Q: What does ωB97M-V//ωB97X-D3(BJ) give for gaseous NClBr (name: bromochloronitrogen)?
A: The Br 4p AO contribution to the excess-electron MO (fragmented anion) is 98 % and the square root of the mean-square radius of the fragmented anion's excess-electron orbital is 1.4 Å.

Task: estimate the ωB97M-V//ωB97X-D3(BJ) result for gaseous COBr (name: bromooxocarbon).
Answer: Br 4p AO contribution to the excess-electron MO (fragmented anion) 96 % and square root of the mean-square radius of the fragmented anion's excess-electron orbital 1.4 Å

Task: estimate the ωB97M-V//ωB97X-D3(BJ) result for gaseous NFBr (name: bromofluoronitrogen).
Answer: Br 4p AO contribution to the excess-electron MO (fragmented anion) 97 % and square root of the mean-square radius of the fragmented anion's excess-electron orbital 1.4 Å

Task: estimate the ωB97M-V//ωB97X-D3(BJ) result for gaseous HOBr (name: hypobromous acid).
Answer: Br 4p AO contribution to the excess-electron MO (fragmented anion) 99 % and square root of the mean-square radius of the fragmented anion's excess-electron orbital 1.4 Å

Task: estimate the ωB97M-V//ωB97X-D3(BJ) result for gaseous CHCl2Br (name: bromodichloromethane).
Answer: Br 4p AO contribution to the excess-electron MO (fragmented anion) 91 %, C 2p AO contribution to the excess-electron MO (fragmented anion) 5 % and square root of the mean-square radius of the fragmented anion's excess-electron orbital 1.7 Å